Simulation summary

MS0 gives a (001)-oriented surface of orthorhombic Ti3MoIr (Cmcm, no. 63) (4.4 Å thin film) (remark: doubtful: it includes the strain energy of another functional's geometry) a γ_surf of 2.37 J m-2. HSE06 gives a (100)-oriented surface of orthorhombic nickel disulfide (Pnnm, no. 58) (13.6 Å thin film) (remark: doubtful: it includes the strain energy of another functional's geometry) a γ_surf of 0.50 J m-2. r2SCAN gives a (010)-oriented surface of monoclinic TiWNi2Si2 (P21/m, no. 11) (7.2 Å thin film) a γ_surf of 2.77 J m-2. HSEsol predicts that a (001)-oriented surface of cubic PbTe2 (Pa-3, no. 205) (3.8 Å thin film) (remark: doubtful: it includes the strain energy of another functional's geometry) has a γ_surf of 0.30 J m-2. PBEsol predicts that a (100)-oriented surface of triclinic Ni2SeTe2 (P-1, no. 2) (10.9 Å thin film) (remark: doubtful: the cells may differ in a second way, such as a distortion that only some of them made, so their differences needn't come from the stated change) has a γ_surf of 0.37 J m-2. r2SCAN predicts that a (11-20)-oriented surface of trigonal MgYAlGe2 (P3m1, no. 156) (8.5 Å thin film) has a γ_surf of 1.08 J m-2. HSE06 gives a (010)-oriented surface of monoclinic Sc3AsTe (P21/m, no. 11) (5.9 Å thin film) (remark: doubtful: it includes the strain energy of another functional's geometry) a γ_surf of 1.20 J m-2. PBEsol+D3(BJ) predicts that a (010)-oriented surface of monoclinic B3PAsSb (Cm, no. 8) (6.8 Å thin film) (remark: doubtful: it includes the strain energy of another functional's geometry) has a γ_surf of 1.98 J m-2. SCAN+rVV10 gives a (100)-oriented surface of tetragonal BaAuNiSn2 (P4/nmm, no. 129) (4.7 Å thin film) (remark: doubtful: it includes the strain energy of another functional's geometry) a γ_surf of 0.81 J m-2. HSE06 predicts that a (110)-oriented surface of orthorhombic aluminum orthovanadate (Cmcm, no. 63) (9.1 Å thin film) has a γ_surf of 1.48 J m-2. optPBE-vdW predicts that a (110)-oriented surface of triclinic Cs2ThH2S4 (P-1, no. 2) (13.1 Å thin film) (remark: doubtful: it includes the strain energy of another functional's geometry) has a γ_surf of 0.44 J m-2. optPBE-vdW gives a (11-20)-oriented surface of trigonal YScCu2O4 (P-3m1, no. 164) (8.4 Å thin film) (remark: doubtful: it includes the strain energy of another functional's geometry) a γ_surf of 1.08 J m-2. AM05 gives a (10-10)-oriented surface of hexagonal Mg3Y3CuZn2 (P-62m, no. 189) (6.4 Å thin film) (remark: doubtful: it includes the strain energy of another functional's geometry) a γ_surf of 1.47 J m-2. HSE06 predicts that a (001)-oriented surface of orthorhombic LaAlGe2 (Cmcm, no. 63) (4.7 Å thin film) (remark: doubtful: it includes the strain energy of another functional's geometry) has a γ_surf of 0.55 J m-2. HSE06 predicts that a (10-10)-oriented surface of trigonal CoPt (P-3m1, no. 164) (9.2 Å thin film) (remark: doubtful: it includes the strain energy of another functional's geometry) has a γ_surf of 1.68 J m-2. PBEsol predicts that a (100)-oriented surface of tetragonal La2Zn2In (P4/mbm, no. 127) (10.8 Å thin film) has a γ_surf of 1.04 J m-2.